Calculated properties

formula; symmetry; theory; lowest Γ-point phonon frequency excluding acoustic modes (imaginary reported as negative) [cm⁻¹]
hexagonal-diamond Ge; P63/mmc; DFT-PBEsol; 50.83
orthorhombic Zn6Se4TeS; C222; SevenNet-l3i5 (machine-learned potential); 58.02
orthorhombic Lu3CAs; Cmcm; DFT-PBEsol; 57.59
RbVN2; Fd-3m; PET-MAD-S 1.6 (machine-learned potential); -129.5